Simulation summary

When In2Hf4N3 (space group P-3m1) is calculated with DFT (r2SCAN), the formation enthalpy is -1.31 eV/atom.
We ran r2SCAN+rVV10 on K2S2 (space group P-62m) and found that its formation enthalpy is -1.12 eV/atom. Measurements on it find a formation enthalpy of -432.2 kJ/mol (298 K).
When ScRh3Ge2 (space group P63/mmc) is calculated with DFT (r2SCAN), the formation enthalpy is -0.84 eV/atom.
We ran DFT (r2SCAN) on Sr6PtTi5O18 (space group P-3) and found that its formation enthalpy is -3.17 eV/atom.
We ran DFT (r2SCAN) on GeO (space group P212121) and found that its formation enthalpy is -1.17 eV/atom. In experiments on GeO (phase not stated), the formation enthalpy is -262 kJ/mol, or -1.36 eV/atom (298 K).
We ran hybrid DFT (HSE06) on BaGeSiO5 (space group Pna21) and found that its formation enthalpy is -2.58 eV/atom.
We ran DFT (r2SCAN) on Mn8Si3Sb3 (space group Fmm2) and found that its formation enthalpy is -0.15 eV/atom.
When Mn5Ga3Ge2 (space group Cmcm) is calculated with DFT (r2SCAN), the formation enthalpy is -0.12 eV/atom.
We ran DFT (r2SCAN) on Ga9Ge2BiAs6 (space group Imm2) and found that its formation enthalpy is -0.25 eV/atom.
We ran DFT (r2SCAN) on Li2PoO4 (space group P4122) and found that its formation enthalpy is -1.37 eV/atom.
When FeNi2 (space group Cmcm) is calculated with DFT (r2SCAN), the formation enthalpy is -0.07 eV/atom.
We ran DFT (r2SCAN) on Ce20BiO42 (space group P-3) and found that its formation enthalpy is -3.58 eV/atom.
We ran DFT (r2SCAN) on Ni6Ga2O7 (space group Fm-3m) and found that its formation enthalpy is -0.95 eV/atom.
When Bi3Ge3O11 (space group Pn-3) is calculated with DFT (r2SCAN), the formation enthalpy is -1.53 eV/atom.
When Ge3MoTe3O2F16 (space group C2) is calculated with r2SCAN+rVV10, the formation enthalpy is -2.27 eV/atom.
When Cd3Si2Se6 (space group P-31c) is calculated with r2SCAN+rVV10, the formation enthalpy is -0.59 eV/atom.
We ran DFT (r2SCAN) on BaGd3YSi3O13 (space group P63) and found that its formation enthalpy is -3.50 eV/atom.
We ran DFT (r2SCAN) on CaMgO2 (space group Pmmn) and found that its formation enthalpy is -3.00 eV/atom.
We ran DFT (r2SCAN) on Fe2AlB2 (space group P4/mbm) and found that its formation enthalpy is -0.30 eV/atom.
We ran DFT (r2SCAN) on TaNb2O6 (space group P42/mnm) and found that its formation enthalpy is -2.81 eV/atom.
When Rh2NbAl (space group I4/mmm) is calculated with revTPSS, the formation enthalpy is -0.71 eV/atom.
When Ir3B (space group P63/mmc) is calculated with DFT (r2SCAN), the formation enthalpy is -0.08 eV/atom.
When LiNiAlBr6 (space group C2) is calculated with DFT (r2SCAN), the formation enthalpy is -1.19 eV/atom.
We ran DFT (r2SCAN) on Zn2Ge2AsP3 (space group C2) and found that its formation enthalpy is -0.27 eV/atom.
We ran hybrid DFT (HSE06) on Gd7Cu16ZnO32 (space group P1) and found that its formation enthalpy is -1.53 eV/atom.
We ran r2SCAN+rVV10 on RaCu2TiS4 (space group P2221) and found that its formation enthalpy is -1.34 eV/atom.
We ran r2SCAN+rVV10 on SrSn2Bi (space group P4/mmm) and found that its formation enthalpy is -0.44 eV/atom.
We ran DFT (r2SCAN) on RbHf4N5 (space group P63/mmc) and found that its formation enthalpy is -1.68 eV/atom.
We ran r2SCAN+rVV10 on Bi2Se2S (space group Pnma) and found that its formation enthalpy is -0.44 eV/atom.
When kesterite Li2CuPS4 is calculated with DFT (r2SCAN), the formation enthalpy is -0.84 eV/atom.
When WC-type ZrSe (space group P-6m2) (nonmagnetic calculation) is calculated with DFT (r2SCAN), the formation enthalpy is -1.55 eV/atom.
When r-BN (space group R3m) is calculated with r2SCAN+rVV10, the formation enthalpy is -1.41 eV/atom. As measured, it has a formation enthalpy of -1.283 eV/atom (r-BN (rhombohedral), 298 K, derived from measured w-BN to r-BN transformation enthalpy, transformation enthalpy calorimetry).